DFT results

We ran RPBE//rev-vdW-DF2 on the elementary step CH3CH2OH* → CH3CH2O* + H* on PF3-covered Mo(110) with 3.6 preadsorbed PF3 per nm² (1.12 nm² cell) (remark: any barrier to entering the layer is left out) and found that its apparent activation energy relative to the gas-phase reactant is 0.04 eV.